Calculated properties

ScSiTe (space group No. 129)
functional: r2SCAN+rVV10
calculated band gap: 0.00 eV

ZrSn2 (space group No. 70), (111) slab
functional: r²SCAN
work function: 4.23 eV